Calculated properties

| Crystal | Symmetry | System | Method | Remark | Result |
|---|---|---|---|---|---|
| GeSi2P4 | P2_1/m | -2.4% biaxial strain in the (100) plane | GGA-PBEsol | - | lattice constant a 9.845 Å; lattice constant b 3.626 Å; lattice constant c 9.589 Å; density 2.780 g/cm³; mean distance to the nearest neighbour 2.260 Å; shortest distance from P to its first shell of neighbours 2.236 Å |
| WV3Se7Te | P3m1 | on the lattice of WMo3Se7Te | vdW-DF2 | - | density of states within about 0.4 eV of the Fermi level 0.318 states/eV per atom; spin polarisation near the Fermi level -26.61 %; largest spin moment on one atom 1.096 μB |
| Mg2Zn5O7 | R3m | -0.5% biaxial strain in the (10-10) plane | MACE-MPA-0+D3(BJ) (machine-learned potential) | - | energy relative to the unstrained cell 0.354 meV/atom; mean in-plane stress, positive in tension -0.941 GPa |
| Ti2HgN2 | P4mm | - | GGA-PBE | without LO-TO splitting | top optical phonon 611 cm⁻¹ |